Calculated properties

HSE06 run on Ba3SiO [No. 167] finished: calculated least direct gap = 0.45 eV, density = 4.93 g/cm³, energy above competing phases = 1 meV/atom
HSE06 run on BaSnV2O8 [No. 12] finished: calculated least direct gap = 5.12 eV
HSE06 run on Rb2MgGeBr6 [P21/c] finished: calculated least direct gap = 4.00 eV
HSE06 run on RbAg2CuTe2 [No. 12] finished: calculated least direct gap = 1.13 eV
r²SCAN run on Sb2S3 [No. 12] finished: calculated least direct gap = 0.80 eV [measured: Sb2S3 (Pnma): smallest direct gap = 1.72 eV (single crystal, direct, optical absorption)]
r2SCAN+rVV10 run on CsCaLuF6 [No. 216] finished: calculated least direct gap = 6.87 eV
HSE06 run on Cd2Cl3 [No. 12] finished: calculated least direct gap = 3.58 eV
HSE06 run on Li2O [No. 186] finished: calculated least direct gap = 6.30 eV